Simulation summary

NdAuIn3 [I4mm], fixed NdCuIn3 cell
functional: PBEsol+U
magnetic moment: 0.62 μB per atom

MgCdY6In4 [P4/mmm]
functional: r2SCAN
remark: without LO-TO splitting
highest zone-center phonon: 235 cm⁻¹

Mn2CrB6 [P6/mmm]
functional: MACE-MPA-0 (machine-learned potential)
remark: without LO-TO splitting
highest zone-center phonon: 1008 cm⁻¹

C3Si [Pmma]
functional: rSCAN
volume: 8.0 Å³ per atom

InCuTiCl6 [P312], under biaxial strain of -1.5% in the (0001) plane
functional: r2SCAN0
calculated smallest direct gap: 2.377 eV

Na2AgTlF6 [R3], external pressure of 7.5 GPa
functional: PBEsol
remark: doubtful
hole mass (harmonic mean over directions): 8.436 m_e

Pd4CuAg [C2/m], fixed Pd4CuIn cell
functional: PBEsol
density of states within about 0.2 eV of the Fermi level: 1.458 states/eV per atom

KCN [Cc], at 1.5 GPa
functional: PBEsol
remark: doubtful
lattice constant b: 4.480 Å
lattice constant c: 8.114 Å